First-principles data

[r2SCAN+U and HSE06] KCoO2 (I-42d): strongest infrared line = 619 cm-1, strongest infrared line's intensity = 1513 km/mol, total infrared intensity = 3944 km/mol, highest polar longitudinal frequency = 753 cm-1